According to DFT (PBE), a neutral O interstitial in Li4TiO4 [Cmcm] (36-atom cell) has a largest shift of a host atom of 0.739 Å.
At the DFT (PBEsol) level, a neutral oxygen interstitial defect (Oᵢ) in ordered Ge₀.₂₅Si₀.₇₅ [P4̄m2, tetragonal] (32-atom cell) shows a largest shift of a host atom of 0.427 Å.
At the PBE+D3(BJ) level, a neutral hafnium self-interstitial (Hfᵢ) in HfSSe [Pm, monoclinic] (24-atom cell) shows a largest shift of a host atom of 0.177 Å.
According to DFT (PBEsol), a neutral carbon interstitial defect (Cᵢ) in Ba₃Au₂ [R3̄, rhombohedral] (30-atom cell) has a largest shift of a host atom of 0.324 Å.
At the DFT (PBE) level, a neutral O interstitial in Ta3Sb [Pm-3n] (32-atom cell) shows a largest shift of a host atom of 0.211 Å.
At the PBE+D3(BJ) level, a neutral bismuth self-interstitial (Biᵢ) in ScBi₂SbTe₆ [Cm, monoclinic] (30-atom cell) shows a largest shift of a host atom of 0.343 Å.
According to DFT (r2SCAN), a neutral vacancy on the oxygen sublattice (V_{O}) (site 4 of 4) in Cd₂MoWO₈ [P2, monoclinic] (24-atom cell) has a largest shift of a host atom of 0.879 Å.
According to DFT (PBEsol), a neutral silver self-interstitial (Agᵢ) in hcp silver [P6₃/mmc, hexagonal] (36-atom cell) has a largest shift of a host atom of 1.434 Å.
At the DFT (r2SCAN) level, a neutral argon interstitial defect (Arᵢ) in Al₄N₃P [P4̄3m, cubic] (64-atom cell) shows a largest shift of a host atom of 2.752 Å.
According to DFT (PBEsol), a neutral Ge interstitial in Ge5Si11 [Pm] (32-atom cell) has a largest shift of a host atom of 0.148 Å.
At the PBE+D3(BJ) level, a neutral hydrogen interstitial defect (Hᵢ) in TaWMo₂Se₈ [P6̄m2, hexagonal] (36-atom cell) shows a largest shift of a host atom of 0.099 Å.
At the DFT (r2SCAN) level, a neutral fluorine self-interstitial (Fᵢ) in lithium fluoride (LiF) (32-atom cell) shows a largest shift of a host atom of 0.873 Å.
According to DFT (PBE), a neutral La interstitial in LaPd2As2 [I4/mmm] (25-atom cell) has a largest shift of a host atom of 2.191 Å.
According to DFT (PBEsol), a neutral H interstitial in Ga3AlN4 [P-43m] (32-atom cell) has a largest shift of a host atom of 0.180 Å.
According to DFT (PBEsol), a neutral nitrogen self-interstitial (Nᵢ) in beta-silicon nitride (28-atom cell) has a largest shift of a host atom of 0.820 Å.
According to DFT (PBE), a neutral B interstitial in AlB2-type YB2 [P6/mmm] (under -1% of biaxial strain in the (0001) plane, 36-atom cell) has a largest shift of a host atom of 0.900 Å.
At the DFT (PBE) level, a neutral iron self-interstitial (Feᵢ) in iron (Fe) [I4/mmm, tetragonal] (32-atom cell) (remark: doubtful) shows a largest shift of a host atom of 0.933 Å.
At the DFT (PBE) level, a neutral molybdenum self-interstitial (Moᵢ) in SiMoN₂ [P3m1, trigonal] (36-atom cell) shows a largest shift of a host atom of 1.800 Å.
At the DFT (r2SCAN) level, a neutral krypton interstitial defect (Krᵢ) in ordered In₀.₅Ga₀.₅N [I4̄2d, tetragonal] (32-atom cell) shows a largest shift of a host atom of 1.467 Å.
According to DFT (r2SCAN), a neutral hydrogen interstitial defect (Hᵢ) in A15 Nb₃Pb (32-atom cell) has a largest shift of a host atom of 0.113 Å.
According to DFT (PBE), a neutral oxygen self-interstitial (Oᵢ) in SnGeSi₂O₈ [C2, monoclinic] (24-atom cell) has a largest shift of a host atom of 0.698 Å.
At the DFT (PBEsol) level, a neutral oxygen self-interstitial (Oᵢ) in Ca₆HfO₈ [Fm3̄m, cubic] (30-atom cell) shows a largest shift of a host atom of 1.260 Å.
According to DFT (PBEsol), a neutral O interstitial in InGaO3 [R-3] (40-atom cell) has a largest shift of a host atom of 0.880 Å.
At the DFT (r2SCAN) level, a neutral nickel self-interstitial (Niᵢ) in CoNi₃Si₈ [Pmmm, orthorhombic] (24-atom cell) shows a largest shift of a host atom of 0.095 Å.